Calculated properties

SrAuBi [P6_3/mmc] by DFT (LDA) → ΔEf -0.76 eV/atom